Simulation summary

Crystal, Space group, Case, Method, Remark, Net spin moment (charge +1) [μB]
o-hafnium oxide, #29, complex of an Y dopant on a Hf site and an Al dopant on a Hf site (Y_Hf–Al_Hf), HSE06, the host may rearrange around Al_Hf–Y_Hf(+1), 1